We ran SevenNet-l3i5+D3(BJ) (machine-learned potential) on tetragonal Ga₆AlN₇ (space group I4̄m2, no. 119) and found that its shear modulus (Hill average) is 92.32 GPa, its Young's modulus (Hill average) is 236.7 GPa, its elastic constant C11 is 337.1 GPa, its elastic constant C12 is 57.12 GPa, its elastic constant C13 is 147.9 GPa and its elastic constant C33 is 245.8 GPa.
When rhombohedral CoCu₅Al (space group R3m, no. 160) is calculated with EAM (force field), the shear modulus (Hill average) is 31.14 GPa, the Young's modulus (Hill average) is 84.47 GPa, the elastic constant C11 is 154.6 GPa, the elastic constant C12 is 75.07 GPa, the elastic constant C13 is 57.69 GPa and the elastic constant C33 is 194.1 GPa.
We ran GFN1-xTB (tight binding) on triclinic InGaAl₄P₆ (space group P1, no. 1) and found that its shear modulus (Hill average) is 34.89 GPa, its Young's modulus (Hill average) is 89.80 GPa, its highest zone-centre vibration of the computed cell is 399.0 cm⁻¹, its energy of mixing from InAl2P3 and GaAl2P3 in the Cc structure is -15.69 meV/atom, its Poisson's ratio (Hill average) is 0.287 and its Vickers hardness (empirical estimate) is 5.268 GPa.
When MoIrAl (space group Imma) is calculated with PET-OMat-S (machine-learned potential), the shear modulus (Hill average) is 94.36 GPa, the Young's modulus (Hill average) is 247.3 GPa, the Poisson's ratio (Hill average) is 0.311, the longitudinal speed of sound in a polycrystal is 5.412 km/s, the transverse speed of sound in a polycrystal is 2.837 km/s and the elastic Debye temperature is 384.1 K.
We ran MACE-MPA-0 (machine-learned potential) on orthorhombic Zr₃MoRu₂Si₃ (space group Amm2, no. 38) and found that its shear modulus (Hill average) is 92.44 GPa, its Young's modulus (Hill average) is 239.4 GPa, its Poisson's ratio (Hill average) is 0.295, its longitudinal speed of sound in a polycrystal is 6.540 km/s, its transverse speed of sound in a polycrystal is 3.527 km/s and its elastic Debye temperature is 462.4 K.
We ran DFT (PBEsol) on orthorhombic Zr₆Se₃S (space group Amm2, no. 38) and found that its shear modulus (Hill average) is 54.26 GPa, its Young's modulus (Hill average) is 133.4 GPa, its highest zone-centre vibration of the computed cell is 290.0 cm⁻¹, its energy of mixing from Zr3Se2 and Zr3S2 in the I4/mmm structure is 9.196 meV/atom, its Poisson's ratio (Hill average) is 0.230 and its longitudinal speed of sound in a polycrystal is 4.817 km/s.
When rhombohedral Al₅P₂AsSb₂ (space group R3m, no. 160) is calculated with MACE-MPA-0 (machine-learned potential), the shear modulus (Hill average) is 30.27 GPa, the Young's modulus (Hill average) is 79.66 GPa, the elastic constant C11 is 117.5 GPa, the elastic constant C12 is 50.12 GPa, the elastic constant C13 is 46.75 GPa and the elastic constant C33 is 127.1 GPa.
When triclinic Ti₄Ta₃MoC₆ (space group P1, no. 1) is calculated with PET-MAD-S 1.6 (machine-learned potential), the shear modulus (Hill average) is 117.5 GPa, the Young's modulus (Hill average) is 295.3 GPa, the highest zone-centre vibration of the computed cell is 685.0 cm⁻¹, the energy of mixing from Ti2Ta2C3 and Ti2Mo2C3 in the C2/m structure is -0.572 meV/atom, the Poisson's ratio (Hill average) is 0.256 and the longitudinal speed of sound in a polycrystal is 6.330 km/s.
When rhombohedral Cs₃Rb₂CuBiSb (space group R3m, no. 160) is calculated with hybrid DFT (HSE06), the shear modulus (Hill average) is 6.10 GPa, the Young's modulus (Hill average) is 15.77 GPa, the energy of mixing from Cs3Rb2CuSb2 and Cs3Rb2CuBi2 in the R-3m structure is 0.548 meV/atom, the Poisson's ratio (Hill average) is 0.293, the longitudinal speed of sound in a polycrystal is 2.138 km/s and the transverse speed of sound in a polycrystal is 1.156 km/s.
We ran SevenNet-0 (machine-learned potential) on Ba5SrS5O (space group Cm) and found that its shear modulus (Hill average) is 20.26 GPa, its Young's modulus (Hill average) is 49.21 GPa, its highest zone-centre vibration of the computed cell is 254.8 cm⁻¹, its energy of mixing from Ba5SrO6 and Ba5SrS6 in the C2/m structure is 47.13 meV/atom, its Poisson's ratio (Hill average) is 0.214 and its longitudinal speed of sound in a polycrystal is 3.626 km/s.
We ran DFT (PBEsol) on BaCa2MgSi2O8 (space group P-3) and found that its shear modulus (Hill average) is 62.77 GPa, its Young's modulus (Hill average) is 158.5 GPa, its elastic constant C11 is 189.4 GPa, its elastic constant C12 is 87.14 GPa, its elastic constant C13 is 50.24 GPa and its elastic constant C33 is 246.8 GPa.
We ran MACE-MPA-0 (machine-learned potential) on hexagonal ScRhAs (space group P6̄2m, no. 189) and found that its shear modulus (Hill average) is 61.60 GPa, its Young's modulus (Hill average) is 162.6 GPa, its elastic constant C11 is 234.5 GPa, its elastic constant C12 is 110.1 GPa, its elastic constant C13 is 115.6 GPa and its elastic constant C33 is 201.5 GPa.
We ran PET-OMat-S (machine-learned potential) on tetragonal MnFeAl (space group P4/nmm, no. 129) and found that its shear modulus (Hill average) is 96.02 GPa, its Young's modulus (Hill average) is 241.2 GPa, its elastic constant C11 is 246.4 GPa, its elastic constant C12 is 94.96 GPa, its elastic constant C13 is 141.7 GPa and its elastic constant C33 is 238.1 GPa.
We ran SevenNet-0 (machine-learned potential) on TaAg4 (space group I4/m) and found that its shear modulus (Hill average) is 19.54 GPa, its Young's modulus (Hill average) is 55.36 GPa, its elastic constant C11 is 137.8 GPa, its elastic constant C12 is 92.52 GPa, its elastic constant C13 is 106.8 GPa and its elastic constant C33 is 112.7 GPa.
When trigonal La₂Al₂Pb₃Ge (space group P3m1, no. 156) is calculated with SevenNet-0 (machine-learned potential), the shear modulus (Hill average) is 7.06 GPa, the Young's modulus (Hill average) is 20.08 GPa, the highest zone-centre vibration of the computed cell is 232.7 cm⁻¹, the energy of mixing from LaAlGe2 and LaAlPb2 in the P-3m1 structure is 55.13 meV/atom, the Poisson's ratio (Hill average) is 0.422 and the longitudinal speed of sound in a polycrystal is 2.646 km/s.
We ran PET-OMAD-S (machine-learned potential) on CaPtGe (space group Imm2) and found that its shear modulus (Hill average) is 41.33 GPa, its Young's modulus (Hill average) is 107.9 GPa, its Poisson's ratio (Hill average) is 0.305, its longitudinal speed of sound in a polycrystal is 4.093 km/s, its transverse speed of sound in a polycrystal is 2.168 km/s and its elastic Debye temperature is 268.6 K.
We ran SevenNet-0+D3(BJ) (machine-learned potential) on monoclinic BaSr₃N₂FBr (space group P2/m, no. 10) and found that its shear modulus (Hill average) is 23.47 GPa, its Young's modulus (Hill average) is 60.80 GPa, its highest zone-centre vibration of the computed cell is 368.2 cm⁻¹, its energy of mixing from Ba4N2FBr and Sr4N2FBr in the R-3m structure is 12.12 meV/atom, its Poisson's ratio (Hill average) is 0.295 and its longitudinal speed of sound in a polycrystal is 4.096 km/s.
We ran SevenNet-0 (machine-learned potential) on monoclinic VCr₂Co₃Rh₂ (space group C2/m, no. 12) and found that its shear modulus (Hill average) is 49.81 GPa, its Young's modulus (Hill average) is 138.8 GPa, its highest zone-centre vibration of the computed cell is 271.7 cm⁻¹, its energy of mixing from VCr2Rh5 and VCr2Co5 in the I4/mmm structure is 42.60 meV/atom, its Poisson's ratio (Hill average) is 0.394 and its longitudinal speed of sound in a polycrystal is 5.554 km/s.
When orthorhombic CaMgAuIn (space group Cmc2₁, no. 36) is calculated with PET-OMAD-S (machine-learned potential), the shear modulus (Hill average) is 25.18 GPa, the Young's modulus (Hill average) is 65.42 GPa, the Poisson's ratio (Hill average) is 0.299, the longitudinal speed of sound in a polycrystal is 3.586 km/s, the transverse speed of sound in a polycrystal is 1.921 km/s and the elastic Debye temperature is 225.0 K.
When orthorhombic Pt₂Co₅Cu (space group Cmmm, no. 65) is calculated with MACE-MPA-0 (machine-learned potential), the shear modulus (Hill average) is 99.30 GPa, the Young's modulus (Hill average) is 256.3 GPa, the highest zone-centre vibration of the computed cell is 242.2 cm⁻¹, the energy of mixing from PtCu3 and PtCo3 in the I4/mmm structure is 42.29 meV/atom, the Poisson's ratio (Hill average) is 0.290 and the longitudinal speed of sound in a polycrystal is 5.177 km/s.
When hexagonal Hf₃Pb (space group P6₃/mmc, no. 194) is calculated with SevenNet-0 (machine-learned potential) (remark: doubtful: the cell is unstable against strain in DFT), the shear modulus (Hill average) is 17.39 GPa, the Young's modulus (Hill average) is 49.49 GPa, the elastic constant C11 is 136.1 GPa, the elastic constant C12 is 90.66 GPa, the elastic constant C13 is 90.12 GPa and the elastic constant C33 is 145.2 GPa.
When PtNi4Cu4 (space group I4/mmm) is calculated with MACE-MPA-0 (machine-learned potential), the shear modulus (Hill average) is 67.59 GPa, the Young's modulus (Hill average) is 178.8 GPa, the elastic constant C11 is 287.6 GPa, the elastic constant C12 is 77.93 GPa, the elastic constant C13 is 144.2 GPa and the elastic constant C33 is 204.7 GPa.
We ran DFT (PBEsol) on monoclinic Sr₂ScBiO₆ (space group P2₁/c, no. 14) and found that its shear modulus (Hill average) is 73.87 GPa, its Young's modulus (Hill average) is 187.9 GPa, its Poisson's ratio (Hill average) is 0.272, its longitudinal speed of sound in a polycrystal is 6.080 km/s and its transverse speed of sound in a polycrystal is 3.403 km/s.
We ran PET-OMat-S (machine-learned potential) on monoclinic Cd₅SSeTe₃ (space group Cm, no. 8) and found that its shear modulus (Hill average) is 14.34 GPa, its Young's modulus (Hill average) is 38.32 GPa, its Poisson's ratio (Hill average) is 0.336, its longitudinal speed of sound in a polycrystal is 3.291 km/s, its transverse speed of sound in a polycrystal is 1.637 km/s and its elastic Debye temperature is 170.9 K.